Calculated properties

ZrNbPt12Sb2 (space group I4/mmm) by PBEsol -> volume 16.1 Å³/atom
GeH3BrClF (space group Pnma) by rVV10 -> volume 18.8 Å³/atom
YSc2BN4 (space group Pmmm) by PBEsol -> volume 10.8 Å³/atom
Co2AgCuAl6 (space group P3m1), at 12 GPa by r²SCAN -> volume 13.5 Å³/atom